Calculations on interstitial H in a stack of orthorhombic Hf0.5Zr0.5O2 between W(001) electrodes with 6.0 more O per nm² (3.1 Å inside the electrode from interface 2, 7.5×10¹³ per cm²) with LAK (remark: one site in one model) yield a Bader charge of the H atom of -0.65 e. With rev-vdW-DF2, we obtain for the reaction NH2NH* → NH2N* + H* on Rh(111) (remark: not checked against measurements) a reaction energy (each species adsorbed separately) of -0.04 eV. With r2SCAN+rVV10 with HSE06 band edges, we obtain for In substituting for Mo in 3R-molybdenum(IV) sulfide (R3m, no. 160) (in the growth that favours it most, with chemical potentials relative to the elements of -1.93 eV for In and -2.97 eV for Mo) (remark: not converged with the cell's size; not checked against measurements) a formation energy with Fermi level at valence band top (charge +1) of 4.26 eV. Calculations on aluminium nitride (P63mc, no. 186) (wurtzite structure, under a constant hydrostatic tension of 2 GPa, in tension along [0001], other stresses relaxed, stress and strain counted from the hydrostatic state) with DFT-r2SCAN yield a distance between the Al-N neighbours that the load stretches most (at 12.5% tensile strain) of 2.111 Å, a distance between the Al-N neighbours that the load stretches most (at 15% tensile strain) of 2.194 Å, a distance between the Al-N neighbours that the load stretches most (at 16.2% tensile strain) of 2.242 Å and a distance between the Al-N neighbours that the load stretches most (at 17.5% tensile strain) of 2.295 Å.